Formula & Symmetry & Theory & ρ$_{calc}$ [g/cm3] & E$_{compound}$ − E$_{competing}$ phases [meV/atom] & E$_{coh}$ [eV atom⁻¹] \\
\hline
InNbRuS5 & I-4 & r2SCAN+rVV10 & 4.92 & 102 & 4.79 \\